Simulation summary

Formula; Space group; System; Method; Result
monoclinic Al6 Ti1 W1; C2/m; neutral interstitial nitrogen, cell size N_atoms = 24; DFT (r2SCAN); density of states within about 0.4 eV of the Fermi level 0.303 states/eV per atom
cubic Fe4 Ga1 Sc1; F-43m; neutral vacant iron site, cell size N_atoms = 24; DFT (r2SCAN); "density of states within about 0.4 eV of the Fermi level 0.743 states/eV per atom; spin polarisation near the Fermi level -35.82 %; net spin moment of the cell 34.47 μB; largest spin moment on one atom 2.711 μB"
tetragonal N4 Ti3 V8 Zr1; I4mm; -; SG4; "density of states within about 0.4 eV of the Fermi level 0.815 states/eV per atom; energy of mixing from TiV2N and ZrV2N in the P4/nmm structure 25.16 meV/atom"
tetragonal Co4 Fe6 Ni1 Pd1; P4mm; -; WC; "density of states within about 0.4 eV of the Fermi level 0.884 states/eV per atom; spin polarisation near the Fermi level -66.57 %; largest spin moment on one atom 2.850 μB"
V8AlGe2; C2/m; -; DFT (PBEsol); density of states within about 0.4 eV of the Fermi level 0.850 states/eV per atom
Sc2IrAl; P4/mmm; neutral Al vacancy, 32-atom cell; DFT (PBEsol); density of states within about 0.4 eV of the Fermi level 0.549 states/eV per atom
CaLa2Te3; P-3m1; neutral La interstitial, 24-atom cell; r²SCAN+SOC; density of states within about 0.4 eV of the Fermi level 0.562 states/eV per atom
tetragonal Ag3 Al4 Ba2 Zn1; P-4m2; neutral vacant zinc site, cell size N_atoms = 40; DFT (r2SCAN); density of states within about 0.4 eV of the Fermi level 0.587 states/eV per atom
monoclinic Ir1 La4 S1 Se2; P2/m; chlorine at the selenium position (site 2 of 2), substitution level 1/8; r²SCAN+SOC; density of states within about 0.4 eV of the Fermi level 0.669 states/eV per atom
rhombohedral Rh3 Ti4; R-3; neutral vacant titanium site (next to 7 Rh and 1 Ti), cell size N_atoms = 28; optB88-vdW; density of states within about 0.4 eV of the Fermi level 1.024 states/eV per atom
cubic Ca6 O8 Ta1; Fm-3m; antimony at the calcium position, 16.7% Sb doping; DFT (PBEsol); density of states within about 0.4 eV of the Fermi level 0.008 states/eV per atom
Y4AsSe3; I4/mmm; Bi substituting for Y (next to 2 As and 4 Se), 1 in 16; DFT (PBEsol); density of states within about 0.4 eV of the Fermi level 0.413 states/eV per atom